First-principles data

Task: estimate the PET-OMat-S (machine-learned potential) result for tetragonal TaTiWMo5 in I4mm.
Answer: cell volume per atom 16.1 Å³ per atom

Q: What does r2SCAN give for tetragonal CrPt9Ag2 in P4/mmm (AFM, alternating (100) planes)?
A: The cell volume per atom is 15.4 Å³ per atom.

Q: What does r2SCAN give for orthorhombic Al3Co in Immm?
A: The cell volume per atom is 15.1 Å³ per atom.

Task: estimate the HSE06 result for monoclinic Sr2BiNbO6 in C2/m.
Answer: cell volume per atom 14.7 Å³ per atom